Simulation summary

r2SCAN+rVV10 predicts that CaHSbZn in P4/nmm, No. 129 has a density of 4.99 g/cm³, an energy above competing phases of 39 meV/atom and a cohesive energy of 2.86 eV/atom. r2SCAN meta-GGA predicts that spinel ZnGa2O4 in Fd-3m has a density of 6.18 g/cm³, an energy above competing phases of -54 meV/atom and a cohesive energy of 4.66 eV/atom. In experiments on it, the density is 6.15 g/cm³. r2SCAN+rVV10 gives silicon monotelluride (SiTe) in Cmcm, No. 63 a density of 4.17 g/cm³, an energy above competing phases of 118 meV/atom, a cohesive energy of 3.62 eV/atom and a states at Fermi level of 0.11 per eV per atom. r2SCAN meta-GGA gives LaNi3Rh2 in P6/mmm, No. 191 a density of 9.33 g/cm³, an energy above competing phases of 109 meV/atom, a cohesive energy of 5.05 eV/atom and a states at Fermi level of 0.82 per eV per atom. r2SCAN meta-GGA predicts that Cl4Li2Sr in I-4, No. 82 has a density of 2.49 g/cm³, an energy above competing phases of 65 meV/atom and a cohesive energy of 3.79 eV/atom. r2SCAN meta-GGA predicts that AlMg2N4Sb in Pmn2_1, No. 31 has a density of 4.20 g/cm³, an energy above competing phases of 20 meV/atom and a cohesive energy of 4.39 eV/atom. r2SCAN meta-GGA gives CoPb2 in I4/mcm (no spin) a density of 12.69 g/cm³, a cohesive energy of 3.04 eV/atom and a states at Fermi level of 0.671 per eV per atom. r2SCAN+rVV10 gives In8As7P in F-43m a density of 5.51 g/cm³, an energy above competing phases of 2 meV/atom and a cohesive energy of 3.24 eV/atom.